LAK on r2SCAN geometries predicts that a Ga atom (bonded to 5 O at 1.81 to 2.02 Å) in am-Ga₂O₃ (defect-free quenched configuration #8) (remark: such values missed their lab check; a learned potential made the glass) has a ⁷¹Ga quadrupole coupling constant (C_Q) of -26.6 MHz.
HSE06 on r2SCAN geometries predicts that a Ga atom (bonded to 4 O; 3.91 Å from the defect) at an O vacancy holding one H (charge +1; as H on metal; the missing O was bonded to 1 In and 2 Ga; nearest metals Ga at 1.7 Å, Ga at 2.1 Å, In at 2.5 Å, Ga at 3.0 Å and Zn at 3.6 Å) in a-In–Ga–Zn–O with cation ratio In:Ga:Zn = 3:2:1 (remark: such values missed their lab check; a learned potential made the glass; the sign means little, as η is near 1) has a ⁷¹Ga quadrupole coupling constant (C_Q) of 21.5 MHz.
r²SCAN gives a Ga atom (bonded to 4 O; 2.77 Å from the defect) at an O vacancy holding two H (charge +2; as one H on metal and a hydroxyl; the missing O was bonded to 2 Ga and 1 Zn; nearest metals Ga at 1.8 Å, Ga at 1.9 Å, Zn at 2.6 Å, Ga at 2.9 Å and Ga at 3.7 Å) in a-In–Ga–Zn–O with cation ratio In:Ga:Zn = 1:4:1 (remark: such values missed their lab check; a learned potential made the glass) a ⁷¹Ga quadrupole coupling constant (C_Q) of -18.2 MHz and a quadrupolar asymmetry parameter ηQ of 0.19.
LAK on r2SCAN geometries gives a Ga atom (bonded to 4 O; 3.52 Å from the defect) at interstitial H (charge -1; as a hydroxyl; nearest metals Ga at 2.5 Å, In at 2.7 Å, Ga at 3.1 Å, In at 3.2 Å and Ga at 3.2 Å) in amorphous InGaO_x (In/Ga = 1/2) (remark: such values missed their lab check; a learned potential made the glass; the structure isn't a minimum in HSE06; metals trap two of the electrons, and in HSE06 such forms are almost never as stable as charge +1; includes a lasting rearrangement of the glass) a ⁷¹Ga quadrupole coupling constant (C_Q) of 21.3 MHz.
r2SCAN with semicore states predicts that a Ga atom (bonded to 4 O at 1.81 to 1.88 Å) (the higher in coupling of 2 such) in amorphous GaZnO_x (Ga/Zn = 1/2) (defect-free quenched configuration #6) (remark: such values missed their lab check; a learned potential made the glass) has a ⁷¹Ga quadrupole coupling constant (C_Q) of 16.0 MHz.
HSE06 on r2SCAN geometries predicts that a Ga atom (bonded to 4 O; to 5 O without the defect; 3.63 Å from the defect) at an O vacancy holding one H (charge +1; as H on metal; the missing O was bonded to 3 Ga and 1 Zn; nearest metals Ga at 1.7 Å, Ga at 2.1 Å, Ga at 2.3 Å, Zn at 2.8 Å and Ga at 3.5 Å) in amorphous GaZnO_x (Ga/Zn = 5/1) (remark: such values missed their lab check; a learned potential made the glass) has a ⁷¹Ga quadrupole coupling constant (C_Q) of -24.7 MHz.
HSE06 on r2SCAN geometries predicts that a Ga atom (bonded to 4 O; 2.93 Å from the defect) at an O vacancy (charge +2; the missing O was bonded to 3 Ga; nearest metals Ga at 2.2 Å, Ga at 2.6 Å, Ga at 2.9 Å, Ga at 3.1 Å and Ga at 3.1 Å) in amorphous InGaO_x (In/Ga = 1/5) (remark: such values missed their lab check; a learned potential made the glass; the sign means little, as η is near 1) has a ⁷¹Ga quadrupole coupling constant (C_Q) of 12.8 MHz.
LAK on r2SCAN geometries predicts that a Ga atom (bonded to 4 O; 2.40 Å from the defect) at interstitial H (charge -1; as H on metal; nearest metals Ga at 1.5 Å, Ga at 2.4 Å, Ga at 2.8 Å, Ga at 3.1 Å and Ga at 3.3 Å) in a-In–Ga–Zn–O with cation ratio In:Ga:Zn = 2:3:1 (remark: such values missed their lab check; a learned potential made the glass; usually not the lowest form at this charge; includes a lasting rearrangement of the glass) has a ⁷¹Ga quadrupole coupling constant (C_Q) of 19.3 MHz.
r²SCAN predicts that a Ga atom (bonded to 5 O; 3.85 Å from the defect) at an O vacancy (charge 0; the missing O was bonded to 2 Ga and 1 Zn; nearest metals Ga at 1.4 Å, Ga at 1.5 Å, Zn at 2.1 Å, Zn at 3.1 Å and Ga at 3.1 Å) in amorphous GaZnO_x (Ga/Zn = 2/1) (remark: such values missed their lab check; a learned potential made the glass) has a ⁷¹Ga quadrupole coupling constant (C_Q) of 14.4 MHz and a quadrupolar asymmetry parameter ηQ of 0.64.
LAK on r2SCAN geometries predicts that a Ga atom (bonded to 5 O; 3.39 Å from the defect) at an O vacancy with one H 3.5 Å away (charge -1; as H on metal; the missing O was bonded to 1 In and 2 Ga; the metals nearest to the vacant site are In at 1.5 Å, Ga at 1.7 Å, In at 2.6 Å, Ga at 2.9 Å and Ga at 3.2 Å) in a-In–Ga–Zn–O with cation ratio In:Ga:Zn = 1:2:1 (remark: such values missed their lab check; a learned potential made the glass; metals trap two of the electrons, and in HSE06 such forms are almost never as stable as charge +1) has a ⁷¹Ga quadrupole coupling constant (C_Q) of 16.5 MHz.
HSE06 on r2SCAN geometries predicts that a Ga atom (bonded to 5 O; 3.72 Å from the defect) at an O vacancy with one H 2.8 Å away (charge -1; as H on metal; the missing O was bonded to 2 In and 2 Ga; the metals nearest to the vacant site are In at 1.8 Å, Ga at 1.9 Å, In at 2.2 Å, Ga at 2.5 Å and Ga at 3.6 Å) in amorphous InGaO_x (In/Ga = 2/1) (remark: such values missed their lab check; a learned potential made the glass; metals trap two of the electrons, and in HSE06 such forms are almost never as stable as charge +1; includes a lasting rearrangement of the glass) has a ⁷¹Ga quadrupole coupling constant (C_Q) of -5.9 MHz.
HSE06 on r2SCAN geometries predicts that a Ga atom (bonded to 5 O; 2.69 Å from the defect) at interstitial H (charge -1; as a hydroxyl; nearest metals Ga at 2.4 Å, Ga at 2.7 Å, Ga at 2.7 Å, In at 2.7 Å and In at 2.8 Å) in a-In–Ga–Zn–O with cation ratio In:Ga:Zn = 1:3:2 (remark: such values missed their lab check; a learned potential made the glass; metals trap two of the electrons, and in HSE06 such forms are almost never as stable as charge +1) has a ⁷¹Ga quadrupole coupling constant (C_Q) of -14.5 MHz.
r²SCAN gives a Ga atom (bonded to 5 O; 3.42 Å from the defect) at an O vacancy (charge +2; the missing O was bonded to 3 In; nearest metals In at 2.1 Å, In at 2.2 Å, In at 2.4 Å, Ga at 3.2 Å and In at 3.3 Å) in amorphous InGaZnO4 (remark: such values missed their lab check; a learned potential made the glass) a ⁷¹Ga quadrupole coupling constant (C_Q) of -20.8 MHz and a quadrupolar asymmetry parameter ηQ of 0.24.
LAK on r2SCAN geometries predicts that a Ga atom (bonded to 4 O at 1.86 to 1.89 Å) in amorphous GaZnO_x (Ga/Zn = 1/1) (defect-free quenched configuration #5) (remark: such values missed their lab check; a learned potential made the glass; the sign means little, as η is near 1) has a ⁷¹Ga quadrupole coupling constant (C_Q) of 12.4 MHz.
LAK on r2SCAN geometries gives a Ga atom (bonded to 4 O; 3.06 Å from the defect) at an O vacancy holding one H (charge -1; as H on metal; the missing O was bonded to 2 In, 1 Ga and 1 Zn; nearest metals In at 1.8 Å, In at 2.2 Å, Ga at 2.4 Å, Zn at 2.8 Å and Zn at 3.4 Å) in a-In–Ga–Zn–O with cation ratio In:Ga:Zn = 2:1:3 (remark: such values missed their lab check; a learned potential made the glass; it may ionize in a larger cell; metals trap two of the electrons, and in HSE06 such forms are almost never as stable as charge +1; includes a lasting rearrangement of the glass) a ⁷¹Ga quadrupole coupling constant (C_Q) of -9.2 MHz.